Computed values

Crystal, Symmetry, System, Theory, Remark, Result
C10H4Cl2N4Se4, #14, using the C10H4Cl2N4S4 cell parameters, HSE06+D3, -, average nearest-neighbor distance 1.353 Å; average first-shell bond length around the Se site 1.867 Å
Ta2WB6 (tantalum tungsten boride), #166, "+2% strain along [11-20], no Poisson relaxation", r2SCAN meta-GGA, -, average nearest-neighbor distance 1.971 Å; smallest first-neighbour distance of tungsten 2.434 Å; largest W–ligand distance in the first coordination shell 2.454 Å
Mn-Mo-Ir compound MnMoIr6, #187, "spiral order, spins rotating in 120° steps", DFT (PBEsol), -, average nearest-neighbor distance 2.674 Å
YB2 (yttrium boride), #191, using the NpB2 cell parameters, DFT (PBEsol), -, average nearest-neighbor distance 2.041 Å; average of the 12 shortest interatomic distances from the Y site 2.637 Å
MgCaSTe, #38, using the MgCdSTe cell parameters, DFT (PBEsol), -, average nearest-neighbor distance 2.654 Å; average of the 6 shortest interatomic distances from the Ca site 2.861 Å
Ru4Mo3, I4/mmm, on the lattice of W4Mo3, r2SCAN meta-GGA, -, average nearest-neighbor distance 2.611 Å; average of the 8 shortest interatomic distances from the Ru site 2.786 Å
V-Nb-W-Ru compound VNbWRu3, #99, "under biaxial strain of +1.6% in the (001) plane, other dimensions fixed", r2SCAN meta-GGA, -, average nearest-neighbor distance 2.633 Å; smallest first-neighbour distance of ruthenium 2.516 Å; largest Ru–ligand distance in the first coordination shell 2.964 Å
Zn2InSb2, I4/mmm, "+2.4% biaxial strain in the (110) plane, other dimensions held", r2SCAN meta-GGA, -, average nearest-neighbor distance 2.905 Å; smallest first-neighbour distance of antimony 2.736 Å; largest Sb–ligand distance in the first coordination shell 2.736 Å
Co-Pd-Fe compound Co2PdFe4, #107, "under biaxial strain of +1.6% in the (110) plane, other dimensions fixed", r2SCAN meta-GGA, -, average nearest-neighbor distance 2.480 Å; smallest first-neighbour distance of iron 2.425 Å; largest Fe–ligand distance in the first coordination shell 2.969 Å
epsilon-Au3In, -, "under biaxial strain of +2.25% in the (001) plane, other dimensions fixed", r2SCAN meta-GGA, -, average nearest-neighbor distance 2.955 Å; smallest first-neighbour distance of indium 2.960 Å; largest In–ligand distance in the first coordination shell 3.081 Å
Ir2PdSi2 (iridium palladium silicide), #127, using the Co2PdSi2 cell parameters, r2SCAN meta-GGA, -, average nearest-neighbor distance 2.352 Å; average of the 13 shortest interatomic distances from the Ir site 2.578 Å
Fe-Ir-Zn compound Fe2IrZn, #65, "two-up, one-down spin sequence", DFT (PBEsol), -, average nearest-neighbor distance 2.565 Å
GeSi7C2, #44, shear strain of +2.25% between the [010] and [001] directions, r2SCAN meta-GGA, -, average nearest-neighbor distance 2.080 Å; smallest first-neighbour distance of germanium 2.307 Å; largest Ge–ligand distance in the first coordination shell 2.330 Å
V-Ta compound V4Ta5, #139, using the V4W5 cell parameters, r2SCAN meta-GGA, -, average nearest-neighbor distance 2.615 Å; average first-shell bond length around the Ta site 2.849 Å
Sn2ZnN (tin zinc nitride), #194, using the Ti2ZnN cell parameters, r2SCAN meta-GGA, -, average nearest-neighbor distance 2.326 Å; average of the 3 shortest interatomic distances from the Sn site 2.241 Å
FeCo2Al, P4/mmm, on the lattice of FeCo2Sn, DFT (PBEsol), -, average nearest-neighbor distance 2.561 Å; average of the 14 shortest interatomic distances from the Al site 2.730 Å
Ti2SiGeO8, #51, using the Sn2SiGeO8 cell parameters, HSE06 hybrid DFT, -, average nearest-neighbor distance 1.910 Å; average of the 6 shortest interatomic distances from the Ti site 1.991 Å
ZrNbVN3, Imm2, "-2.4% biaxial strain in the (001) plane, other dimensions held", DFT (PBEsol), -, average nearest-neighbor distance 2.095 Å; smallest first-neighbour distance of nitrogen 2.033 Å; largest N–ligand distance in the first coordination shell 2.236 Å
Ba2CuP2 (barium copper phosphide), #36, shear strain of +1.5% between the [100] and [001] directions, r2SCAN meta-GGA, -, average nearest-neighbor distance 2.666 Å; smallest first-neighbour distance of phosphorus 2.282 Å; largest P–ligand distance in the first coordination shell 2.319 Å
Ba3SSe2, #71, shear strain of +4.5% between the [001] and [100] directions, HSE06 hybrid DFT, -, average nearest-neighbor distance 3.182 Å; smallest first-neighbour distance of selenium 3.217 Å; largest Se–ligand distance in the first coordination shell 3.399 Å
Ni-Al compound Ni2Al3, #139, "+2.4% strain along [100], no Poisson relaxation", r2SCAN meta-GGA, -, average nearest-neighbor distance 2.477 Å; smallest first-neighbour distance of aluminum 2.453 Å; largest Al–ligand distance in the first coordination shell 3.037 Å
SnGe3Si6, #44, shear strain of +1.5% between the [001] and [010] directions, HSE06 hybrid DFT, -, average nearest-neighbor distance 2.402 Å; smallest first-neighbour distance of germanium 2.395 Å; largest Ge–ligand distance in the first coordination shell 2.584 Å
Mn5B2 (manganese boride), #15, using the Mn5C2 cell parameters, r2SCAN meta-GGA, -, average nearest-neighbor distance 1.984 Å; average of the 7 shortest interatomic distances from the B site 2.022 Å
Lu-Ni compound LuNi5, #191, "+3% strain along [0001], no Poisson relaxation", DFT (PBEsol), -, average nearest-neighbor distance 2.459 Å; smallest first-neighbour distance of lutetium 2.748 Å; largest Lu–ligand distance in the first coordination shell 3.113 Å
Ba2Ta3O8 (barium tantalum oxide), #12, using the Ba2Ru3O8 cell parameters, r2SCAN meta-GGA, -, average nearest-neighbor distance 2.100 Å; average of the 6 shortest interatomic distances from the Ta site 2.063 Å
ZrNbF6 (zirconium niobium fluoride), #225, using the TiNbF6 cell parameters, r2SCAN meta-GGA, doubtful, average nearest-neighbor distance 2.010 Å; average of the 6 shortest interatomic distances from the Zr site 2.010 Å
Co-Al compound CoAl5, #123, using the AgAl5 cell parameters, r2SCAN meta-GGA, -, average nearest-neighbor distance 2.676 Å; average of the 12 shortest interatomic distances from the Co site 2.618 Å
VCrP8 (vanadium chromium phosphide), #5, -, r2SCAN meta-GGA, -, average nearest-neighbor distance 2.227 Å
Ta-Nb-Ru-Ir compound TaNbRu2Ir4, #25, using the TaNbRu2Co4 cell parameters, r2SCAN meta-GGA, -, average nearest-neighbor distance 2.607 Å; average of the 12 shortest interatomic distances from the Ir site 2.622 Å
Co-Ni-In compound CoNi2In3, #123, -, r2SCAN meta-GGA, -, average nearest-neighbor distance 2.701 Å; a-axis length 3.150 Å; c lattice constant 9.219 Å; average first-shell bond length around the In site 2.789 Å
NaLiV2S4 (sodium lithium vanadium sulfide), #164, using the NaLiTa2S4 cell parameters, HSE06 hybrid DFT, -, average nearest-neighbor distance 2.495 Å; average of the 6 shortest interatomic distances from the V site 2.409 Å
C4H12Br4FeAs, #216, shear strain of +4.5% between the [001] and [110] directions, HSE06+D3, -, average nearest-neighbor distance 1.411 Å; smallest first-neighbour distance of bromine 2.340 Å; largest Br–ligand distance in the first coordination shell 2.348 Å